Q: What does ωB97X-D3(BJ) give for the vapor-phase conversion of CuI and Al(C2H5)3 into Cu(C2H5) and Al(C2H5)2I by exchange of ligands?
A: The Cu-C distance (new bond in the first product) is 1.92 Å, the Cu-C Mayer bond order (new bond in the first product) is 1.09, the Hirshfeld charge on the Cu in the first product is 0.26 e, the Al-I distance (new bond in the second product) is 2.47 Å, the Al-I Mayer bond order (new bond in the second product) is 1.15 and the Hirshfeld charge on the Al in the second product is 0.51 e.